Computed values

Q: What does r²SCAN give for SrRh₄In₂Ge₄ [I4̄2m, #121]?
A: The states at the Fermi level per eV per atom of its element (Sr 4d) is 0.12, the states at the Fermi level per eV per atom of its element (Rh 4d) is 0.21, the states at the Fermi level per eV per atom of its element (In 5s) is 0.017, the states at the Fermi level per eV per atom of its element (In 5p) is 0.13, the states at the Fermi level per eV per atom of its element (Ge 4s) is 0.008 and the states at the Fermi level per eV per atom of its element (Ge 4p) is 0.13.

Task: estimate the r²SCAN result for ordered BaSn₀.₅Ge₁.₅ [Fmmm, #69].
Answer: states at the Fermi level per eV per atom of its element (Ba 5d) 0.37, states at the Fermi level per eV per atom of its element (Sn 5s) 0.077, states at the Fermi level per eV per atom of its element (Sn 5p) 0.36, states at the Fermi level per eV per atom of its element (Ge 4s) 0.093 and states at the Fermi level per eV per atom of its element (Ge 4p) 0.35

Q: What does r²SCAN give for IrPt₂Sb₆ [P3̄1m, #162]?
A: The states at the Fermi level per eV per atom of its element (Ir 5d) is 0.25, the states at the Fermi level per eV per atom of its element (Pt 5d) is 0.090, the states at the Fermi level per eV per atom of its element (Sb 5s) is 0.016 and the states at the Fermi level per eV per atom of its element (Sb 5p) is 0.37.

Q: What does r²SCAN+rVV10 give for K₂BaInAs₂ [Pmc2₁, #26]?
A: The states at the Fermi level per eV per atom of its element (Ba 5d) is 0.15, the states at the Fermi level per eV per atom of its element (In 5s) is 0.20, the states at the Fermi level per eV per atom of its element (In 5p) is 0.25, the states at the Fermi level per eV per atom of its element (As 4s) is 0.024 and the states at the Fermi level per eV per atom of its element (As 4p) is 0.26.